Simulation summary

Calculations on the Al_Ni substitutional defect at the (110) twin boundary of MnP-type NiSi (solute coverage of 1.47 nm⁻²) with DFT-r2SCAN (remark: not checked against measurements) yield a lowest segregation energy relative to the same kind of site in bulk NiSi (negative if bound) of -0.66 eV.